Q: What does HSEsol give for Be7HgSn8Sb16 in I-4, No. 82?
A: The density is 5.87 g/cm³ and the energy above competing phases is 10 meV/atom.

Q: What does r2SCAN meta-GGA give for a neutral Sc vacancy in MnSc2O4 in Imma, No. 74 (Sc-rich)?
A: The formation energy is 6.14 eV.

Q: What does r2SCAN meta-GGA give for Tc4FeGe3 in P-31m, No. 162?
A: The density is 9.94 g/cm³, the energy above competing phases is 97 meV/atom, the cohesive energy is 5.21 eV/atom and the states at Fermi level is 0.73 per eV per atom.

Q: What does the study of adsorption in HSE06 (starting from r2SCAN's structures) give for the (100) facet of CsPaO3 in Pm-3m, No. 221?
A: The adsorption energy of CO by HSE06 is -0.24 eV.